Formula, Case, Method, Remark, Result
In2O3 with an amorphous structure, "O atom (bonded to 4 In at 2.15 to 2.23 Å), undefected host, quenched structure no. 4", HSE06 on r2SCAN geometries, such values missed their lab check; a learned potential made the glass, ¹⁷O quadrupolar coupling constant C_Q -2.92 MHz
gas-phase reaction SiEt3 → SiEt2 + Et, -, PBE0-D3(BJ), -, bond-breaking enthalpy at 298 K 259.3 kJ/mol; ΔS of reaction at T = 298 K and p = 1 bar 187 J/(mol K)
a-InGaZnO (In:Ga:Zn = 2:1:1), "In atom (with a share of the trapped electrons; neighbours O at 2.16, 2.27, 2.35 and 2.45 Å; nearest metal In at 2.91 Å; 2.9 Å from the defect) at interstitial H (charge -1; as a hydroxyl; nearest metals Zn at 2.4 Å, Ga at 2.9 Å, In at 2.9 Å, In at 2.9 Å and In at 3.0 Å)", LAK ΔSCF on r2SCAN geometries, "not checked against measurements; a learned potential made the glass; it may ionize in a larger cell; metals trap two of the electrons, and in HSE06 such forms are almost never as stable as charge +1; without the cell's charged background, about 0.2 eV higher per unit of positive charge", indium 3d core-level binding energy minus its mean value in the film without defects -0.28 eV
cubic Y2O3, "Na_Y defect, Wyckoff 8a site, 6-fold coordinated by O, mean neighbour distance 2.28 Å", r2SCAN with HSE06 band edges + a polaron self-interaction correction, such peaks were too low in GaN, emission maximum assuming radiative electron capture by a center of charge -1 3.01 eV